Q: What does binary-encounter-Bethe (BEB) theory on Hartree-Fock orbitals with an ωB97M-V threshold give for gaseous GaMe3(PH3) (name: trimethyl(phosphine)gallium) (remark: not checked against measurements)?
A: The Maxwellian electron-impact ionization rate coefficient at T$_{e}$ = 2 eV is 5.6e-16 m³/s, the Maxwellian electron-impact ionization rate coefficient at T$_{e}$ = 3 eV is 4.1e-15 m³/s, the Maxwellian electron-impact ionization rate coefficient at T$_{e}$ = 5 eV is 2.5e-14 m³/s and the Maxwellian electron-impact ionization rate coefficient at T$_{e}$ = 10 eV is 1.3e-13 m³/s.

Q: What does binary-encounter-Bethe (BEB) theory on Hartree-Fock orbitals with an ωB97M-V threshold give for gaseous Hf(vinyl)(OMe)3 (name: trimethoxo(vinyl)hafnium) (remark: not checked against measurements; Hartree-Fock's electronic state may differ from DFT's)?
A: The Maxwellian electron-impact ionization rate coefficient at T$_{e}$ = 2 eV is 4.4e-16 m³/s, the Maxwellian electron-impact ionization rate coefficient at T$_{e}$ = 3 eV is 3.7e-15 m³/s, the Maxwellian electron-impact ionization rate coefficient at T$_{e}$ = 5 eV is 2.5e-14 m³/s and the Maxwellian electron-impact ionization rate coefficient at T$_{e}$ = 10 eV is 1.4e-13 m³/s.